Crystal & System & Method & Remark & Result \\
\hline
reaction MoH(Cp)* → Mo(Cp)* + H* on Mo/Si-terminated tetragonal MoSi2(110) & - & RPBE//rev-vdW-DF2 & this method puts whole depositions too far uphill & energy of reaction with all species adsorbed separately 0.62 eV \\
manganese cluster containing 3 atoms, supported on aluminum(111) & minimum-energy configuration found, non-reacted with the surface & RPBE & the same calculation in r2SCAN+rVV10 missed its lab check & energy gain per atom on clustering of isolated adatoms (positive if clustering is favourable) 0.47 eV; E$_b$/n relative to isolated gas-phase atoms (positive = bound) 2.32 eV \\
wz-AlN:Zn,Si with 16.7% Zn and 16.7% Si as percentages of all cation sites & (0001) film, ε$_{xx}$ = ε$_{yy}$ = +1%, single SQS cell (Al$_{32}$Zn$_8$Si$_8$N$_{48}$), lowest unconstrained switching pathway found, 48 f.u. switched & HSE06 on r2SCAN+rVV10 geometries & not checked against measurements & activation barrier for ferroelectric switching 88.9 meV per formula unit \\
the reaction AlH(CH3)2I* → AlH(CH3)2* + I* on Al/Cu-terminated θ-CuAl2(101) & - & rev-vdW-DF2 & this method missed its lab check; a bond is so stretched that an adsorbate may be little more than its pieces; the barrier may be far too high, as the path may not begin at the reactant's lowest pose & forward activation barrier from the adsorbed reactant 0.35 eV \\